{"compound": "orthorhombic LuCrB4", "space_group": "Pbam, #55", "method": "r²SCAN", "plasma frequency ωp [eV]": 0.72, "vF,rms [×10⁵ m/s]": 2.40, "ρλ [×10⁻¹⁶ Ω m²]": 235, "minimum plasma frequency [eV]": 0.62, "highest plasma frequency ωp in any direction [eV]": 0.80, "resistivity scaling figure of merit ρλ for the best axis [×10⁻¹⁶ Ω m²]": 190}